Simulation summary

ordered Mg₀.₁₂₅Hg₀.₅Zn₀.₃₇₅S (P3m1, no. 156) by revM06 → calculated band-gap energy 2.98 eV
BiSbS4 (P-1) by B1WC → calculated band-gap energy 1.56 eV